| Compound | Space group | System | Functional | Remark | Result | observed |
|---|---|---|---|---|---|---|
| Mg₃STe₂ | Imm2 | - | evGW0@r2SCAN | - | theoretical bandgap energy 3.67 eV | - |
| BIrNSr(1 0 0) surface | P4/nmm | 16.9 Å slab | r²SCAN | - | DOS within ~0.2 eV of EF 0.440 states/eV per atom | - |
| Hf₂MgNi₉ | C2/m | point defect Cu_Ni (site 2 of 3), 1 of 27 replaced | r²SCAN | doubtful: it includes the strain energy of another functional's geometry | substitutional energy -0.04 eV | - |
| N₄Y₃Zr₂ | P-3m1 | point defect Sn_Zr, 1 of 8 replaced | GGA-PBEsol | - | DOS within ~0.4 eV of EF 0.420 states/eV per atom | - |
| stannic sulfide | R-3m | point defect Y_Sn (site 1 of 2), 1 of 12 replaced | HSE | - | theoretical maximum bandgap in the neighbourhood of the Fermi energy 1.955 eV; theoretical E_gap (HOMO-LUMO) 0.000 eV | SnS2 (P-3m1): band gap = 2.21 eV (single crystal, grown by chemical vapor transport) |
| K2NiF4-type calcium orthosilicate | - | - | HSE | - | a-axis lattice constant 3.567 angstrom; unit-cell edge length c 11.62 angstrom | a = 3.564, c = 11.66 Å (α_HP) |
| Bi2PbSnO6 | R3 | - | r²SCAN | - | density 8.860 g/cm3; mean nearest-neighbor separation 2.179 angstrom; a-axis lattice constant 6.036 angstrom; unit-cell edge length c 14.97 angstrom; mean separation ⟨d⟩ between bismuth and its 6 closest neighbors 2.404 angstrom | - |
| ZrZn3 | P63/mmc | (0001) surface, 8.6 Å film | HISS | - | DOS within ~0.2 eV of EF 0.306 states/eV per atom | - |
| H₆Li₂OS₃ | Cm | - | PBEsol+D3 | doubtful: it includes the strain energy of another functional's geometry | E_f -0.73 eV per atom | - |
| MgAg2TiS4 | I-4 | P substituting for S, 1 in 16 | LDA | doubtful: the moment doesn't fit the electron count, so bands are partly filled on this k-mesh | theoretical maximum bandgap in the neighbourhood of the Fermi energy 0.873 eV; theoretical E_gap (HOMO-LUMO) 0.000 eV | - |
| Ag₂CaHfSb₄ | P4mm | point defect V_Sb⁰ (next to 2 Ca, 2 Hf and 6 Sb), pure-element reservoirs, 32-atom supercell | r2SCAN+D3(BJ)-ATM | doubtful: it includes the strain energy of another functional's geometry | formation energy E_f 0.32 eV | - |
| zinc hexafluorostannate(10-10) surface | R-3 | 7.6 Å slab | sX-LDA | - | theoretical bandgap energy 4.33 eV | - |
| TaNb4TiC3 | Cm | neutral Ta vacancy, 36-atom cell, from the pure elements | BLYP | doubtful: it includes the strain energy of another functional's geometry | formation energy E_f 4.08 eV | - |
| AlAs₃In₂ | P2₁ | point defect V_As⁰ (next to 1 Al and 3 In), 48 atoms/cell | r²SCAN | - | average nearest-neighbor outward relaxation at the defect site -0.201 angstrom; maximum host-atom displacement 0.714 angstrom | - |
| SrLa4 | I4/mmm | - | r2SCAN+D3(BJ)+SOC | - | DOS within ~0.2 eV of EF 1.393 states/eV per atom | - |
| MgMoTi₂ | - | slab model of the (110) surface, film thickness ~9 Å, plane indexed on the ordered lattice, Cd replacing the outermost Mg atoms | r²SCAN | - | electron work function 4.40 eV | - |